Simulation summary

When Fe2O7P2 (space group No. 14) is calculated with r²SCAN+U, the formation energy from the elements is -2.23 eV/atom.
When Au2Ni4Si7 (51-3) (space group No. 12) (no spin) is calculated with DFT-r2SCAN, the surface energy σ is 1.48 J m-2.